DFT results

HfSnS3 (space group Pnma) by r2SCAN+rVV10 → shear modulus 21 GPa, Young's modulus 53 GPa
PtSnS (space group P213), carriers: both by a thermal average over PBEsol's bands (fitted to HSE06's, with spin-orbit coupling) → holes' conductivity mass on HSE06's bands 0.363 mₑ
Mg2GeS3 (space group P-3m1) by r2SCAN → shear modulus 50 GPa, Young's modulus 123 GPa
Co3AlSi5 (space group Imm2) by r2SCAN → magnetic moment 0.0 μB/atom
FeAl2TiN4 (space group P3m1) by r2SCAN → formation energy -1.3 eV/atom
Zr2O (space group P-3m1) by r2SCAN → volume 16 Å³/atom
SrLaTiTaO4N2 (space group P1) by HSE06 → calculated least direct gap 2.38 eV
Ba4ZnGa12Ge4P6 (space group I-43m) by HSE06 → calculated band gap 1.1 eV
GeAs4 (space group R-3m) by rev-vdW-DF2 → magnetic moment 0.0 μB/atom
Ca4Pd3Ag (space group Im-3m), (110) surface by r2SCAN → surface energy 0.7 J/m2
SrLa2Nb2WO12 (space group C2/c), temperature: 600 by r2SCAN → lattice thermal conductivity in its best direction at 600 K by the Boltzmann equation in r2SCAN 1.23 W/(m K), mean lattice thermal conductivity with one isotope of each element at 600 K by the Boltzmann equation in r2SCAN 1.18 W/(m K), share of the heat-carrying phonons' scattering that is by four-phonon collisions at 600 K by the Boltzmann equation in r2SCAN 24.8 %, free path beyond which half of the heat is carried at 600 K by the Boltzmann equation in r2SCAN 1.3 nm, lattice thermal conductivity along a at 600 K by the Boltzmann equation in r2SCAN 1.13 W/(m K), lattice thermal conductivity along b at 600 K by the Boltzmann equation in r2SCAN 1.19 W/(m K)
ZnGaON (space group P3m1) by G0W0 with spin-orbit coupling → calculated band gap 3.1 eV
Hf3TiNi2Pd2Ge4 (space group Cmm2) by r2SCAN → formation energy -0.8 eV/atom
VMnFe5Co (space group C2/m) by r2SCAN → magnetic moment 1.9 μB/atom
NdAsSe (space group Amm2), gap: HSE06, wavelength: 589, thickness: 500 by r2SCAN+rVV10 (remark: 4f levels left out) → calculated Kane energy of the transition across the least direct gap 0.19 eV
YHfN2Cl (space group P3m1) by r2SCAN → magnetic moment 0.0 μB/atom
Y3AlC (space group Pm-3m) by r2SCAN → density 4.35 g/cm³, energy above competing phases -92 meV/atom, cohesive energy 5.25 eV/atom, states at Fermi level 0.09 per eV per atom
Pb3Sb4O9 (11-20) surface (space group R3) by r2SCAN → surface energy 0.4 J/m2
Al2SbAs (space group I-42d) by r2SCAN+rVV10 → formation energy -0.4 eV/atom
MgTiON (space group P4/mmm) by r2SCAN → density 4.44 g/cm³, energy above competing phases 204 meV/atom, cohesive energy 5.76 eV/atom, states at Fermi level 0.34 per eV per atom
SmLu2Bi3 (space group P-3m1) by r2SCAN (remark: 4f levels left out) → calculated band gap 0.0 eV
calcium ferrite-type CaAl2O4 (space group Pnma) by r2SCAN → density 3.99 g/cm³, energy above competing phases 32 meV/atom, cohesive energy 6.24 eV/atom [measured: CaAl2O4 (orthorhombic): density 2.98 g/cm³ (single crystal)]
NaNdF4 (space group P3) by HSE06 (remark: 4f levels left out) → calculated least direct gap 9.66 eV, calculated band gap with spin-orbit coupling 9.63 eV
Te8S (111) surface (space group C2) by r2SCAN (remark: may be polar) → surface energy 0.2 J/m2
YThB5 (space group P21/c) by r2SCAN → formation energy -0.6 eV/atom
GaAl4N5 (space group R3m), temperature: 300, grain: 20 by Boltzmann equation in PET-MAD, on a structure that the potential relaxed and DFT didn't → share of the lattice thermal conductivity that is tunnelling between modes at 300 K by the Boltzmann equation in a learned potential 0.57 %, share of the heat-carrying phonons' scattering that is by four-phonon collisions at 300 K by the Boltzmann equation in a learned potential 2.0 %, free path beyond which half of the heat is carried at 300 K by the Boltzmann equation in a learned potential 144.1 nm, lattice thermal conductivity along a at 300 K by the Boltzmann equation in a learned potential 169.98 W/(m K), lattice thermal conductivity along b at 300 K by the Boltzmann equation in a learned potential 169.98 W/(m K), lattice thermal conductivity along c at 300 K by the Boltzmann equation in a learned potential 68.59 W/(m K)
Cu2GeO3 (space group Ama2) by HSE06 → calculated least direct gap 2.43 eV, density 3.44 g/cm³, energy above competing phases 71 meV/atom
Na4Tl4Al6Si6O24BrF (space group P2) by HSE06 → calculated least direct gap 4.66 eV
MnCd2 (space group Immm) by r2SCAN → bulk modulus 67 GPa
Mg7Ti9N16 (space group P2/m) by r2SCAN → volume 10 Å³/atom
KZnAs (space group P63/mmc) by HSE06 → formation energy -0.5 eV/atom
LuScAl2O6 (space group Pmc21) by r2SCAN → magnetic moment 0.0 μB/atom